Task: estimate the DFT-r2SCAN result for an O atom (bonded to 2 In, 1 Ga and 1 Zn; 3.45 Å from the defect) at interstitial H (charge +1; as a hydroxyl; nearest metals Ga at 2.4 Å, Zn at 2.6 Å, Ga at 2.7 Å, Ga at 3.3 Å and In at 3.4 Å) in amorphous In-Ga-Zn-O (In:Ga:Zn = 1:2:1) (remark: not checked against measurements; a learned potential made the glass; without the cell's charged background, about 0.2 eV higher per unit of positive charge; with the core hole its sign may differ).
Answer: O 1s XPS binding energy shift (initial-state approximation) referenced to the mean of all O sites in the defect-free film -0.03 eV and O 1s binding energy shift in the initial-state approximation, relative to the same atom without the defect 0.09 eV

Q: What does rev-vdW-DF2 give for migration of the B atom from a deeper site toward the Si-terminated (011) surface of PtSi (cell convention b < a < c, B, 1.3 nm⁻², most stable site with depth d ≤ 2.37 Å → most stable site on the surface) (remark: not checked against measurements; a host atom moved far off its site; a lower route may have been missed; the saddle leads to a state with a displaced host atom)?
A: The overall ΔE‡ (no ZPE correction) is 0.70 eV, the ΔE_ZPE (transition state minus initial state) is -0.05 eV and the rate prefactor ν at 300 °C is 1.3e+13 s⁻¹.

Q: What does r2SCAN+rVV10//rev-vdW-DF2 give for the reaction 11/8 Mo5Si3(s) + MoF6(g) → 21/8 Mo3Si(s) + 3/2 SiF4(g) (remark: this method missed its lab check, putting depositions too far uphill)?
A: The reaction energy from total electronic energies is -5.55 eV, the reaction free energy at 200 °C with each gas at 1 bar is -5.81 eV, the reaction free energy at 300 °C with each gas at 1 bar is -5.87 eV and the reaction free energy at 400 °C with each gas at 1 bar is -5.93 eV.

Q: What does DFT-r2SCAN give for the S_C–P_Si center in 4H-silicon carbide (energetically preferred configuration in each charge state) (remark: the pair may not be bound; not checked against measurements)?
A: The lowest of the three principal elastic dipole components, charge +3, Fermi level pinned to the VBM (positive = lattice dilation) is 2.3 eV, the middle eigenvalue of the elastic dipole tensor, charge state +3, EF at the valence band maximum (positive for lattice expansion) is 15.6 eV and the maximum eigenvalue of the elastic dipole tensor Pij for q = +3 and EF = E_VBM (positive = expansive) is 17.2 eV.